First-principles data

With r²SCAN+rVV10 shifted to the HSE06 gap, we obtain for the potassium magnesium plutonium selenide K2MgPuSe4 (P2/m) a refractive index n (λ → ∞) of 2.42, a high-frequency dielectric constant of 5.84, an optical constant n at 589 nm of 2.67, a birefringence in the long-wavelength limit of 0.339, a refractive-index anisotropy at 589 nm of 0.587 and a direct optical absorption onset E_onset at 1 μm⁻¹ of 1.59 eV.

Calculations on Rb3PbGe2Cl9 (P-3m1) with r²SCAN shifted to the HSE06 gap with spin–orbit coupling yield a refractive index n (λ → ∞) of 2.22, a high-frequency dielectric constant of 4.92, an optical constant n at 589 nm of 2.51, a birefringence in the long-wavelength limit of 0.013, a refractive-index anisotropy at 589 nm of 0.059 and a direct optical absorption onset E_onset at 1 μm⁻¹ of 1.22 eV.

Calculations on the calcium zirconium fluoride CaZrF6 (Cmme) with r²SCAN shifted to the HSE06 gap yield a refractive index n (λ → ∞) of 1.54, a high-frequency dielectric constant of 2.37, an optical constant n at 589 nm of 1.55, a birefringence in the long-wavelength limit of 0.025, a refractive-index anisotropy at 589 nm of 0.026 and an Abbe's number of 83.

Calculations on SrAgScTe3 (Pnma) with r²SCAN+rVV10 shifted to the HSE06 gap yield a refractive index n (λ → ∞) of 2.98, a high-frequency dielectric constant of 8.89, an optical constant n at 589 nm of 3.58, a birefringence in the long-wavelength limit of 0.085, a refractive-index anisotropy at 589 nm of 0.249 and a direct optical absorption onset E_onset at 1 μm⁻¹ of 1.53 eV.

With r²SCAN+rVV10 shifted to the HSE06 gap, we obtain for the lithium lead thorium bromide Li2PbThBr8 (P-1) a refractive index n (λ → ∞) of 1.92, a high-frequency dielectric constant of 3.67, an optical constant n at 589 nm of 1.97, a birefringence in the long-wavelength limit of 0.078, a refractive-index anisotropy at 589 nm of 0.091 and an Abbe's number of 23.

Calculations on RbAlAs2O7 (P-1) with r²SCAN shifted to the HSE06 gap yield a refractive index n (λ → ∞) of 1.67, a high-frequency dielectric constant of 2.80, an optical constant n at 589 nm of 1.69, a birefringence in the long-wavelength limit of 0.032, a refractive-index anisotropy at 589 nm of 0.034 and an Abbe's number of 56.

With r²SCAN shifted to the HSE06 gap, we obtain for the calcium iron nitride CaFe3N3 (P2_1/m) a refractive index n (λ → ∞) of 4.06, a high-frequency dielectric constant of 16.5, an optical constant n at 589 nm of 3.91, a birefringence in the long-wavelength limit of 1.292, a refractive-index anisotropy at 589 nm of 1.335 and a direct optical absorption onset E_onset at 1 μm⁻¹ of 1.19 eV.

With r²SCAN+rVV10 shifted to the HSE06 gap, we obtain for C11H14O5 (P21) a refractive index n (λ → ∞) of 1.68, a high-frequency dielectric constant of 2.83, an optical constant n at 589 nm of 1.71, a birefringence in the long-wavelength limit of 0.220, a refractive-index anisotropy at 589 nm of 0.248 and an Abbe's number of 30.

Calculations on BaNbO2(AsO4) (P2_1/c) with r²SCAN shifted to the HSE06 gap yield a refractive index n (λ → ∞) of 1.85, a high-frequency dielectric constant of 3.41, an optical constant n at 589 nm of 1.88, a birefringence in the long-wavelength limit of 0.088, a refractive-index anisotropy at 589 nm of 0.096 and an Abbe's number of 38.

With r²SCAN shifted to the HSE06 gap, we obtain for Sr9H14O2 (P-3) a refractive index n (λ → ∞) of 1.75, a high-frequency dielectric constant of 3.07, an optical constant n at 589 nm of 1.81, a birefringence in the long-wavelength limit of 0.006, a refractive-index anisotropy at 589 nm of 0.005 and an Abbe's number of 19.

With r²SCAN+rVV10 shifted to the HSE06 gap, we obtain for BaTeSe2 (P2/m) a refractive index n (λ → ∞) of 3.47, a high-frequency dielectric constant of 12.0, an optical constant n at 589 nm of 4.09, a birefringence in the long-wavelength limit of 1.645, a refractive-index anisotropy at 589 nm of 2.491 and a direct optical absorption onset E_onset at 1 μm⁻¹ of 1.28 eV.

Calculations on NaGdAs2O7 (C2) with r²SCAN shifted to the HSE06 gap yield a refractive index n (λ → ∞) of 1.69, a high-frequency dielectric constant of 2.87, an optical constant n at 589 nm of 1.71, a birefringence in the long-wavelength limit of 0.022, a refractive-index anisotropy at 589 nm of 0.022 and an Abbe's number of 51.